## α-cristobalite SiO2(101) with 4.9 single silanols per nm², reaction O-H* + POCl3 → O-POCl2* + HCl (first ligand exchange), 1.63 nm² cell
HSE06-D3(BJ)//r2SCAN+rVV10 with a CCSD(T) cluster correction results
remark: not checked against measurements
reactant adsorption energy (negative if bound): -0.73 eV
energy of reaction ΔEr (reactants and products both separated): -1.10 eV
energy of the adsorbed products relative to the separated reactants, prior to desorption: -1.44 eV
desorption energy of the gaseous byproduct: 0.34 eV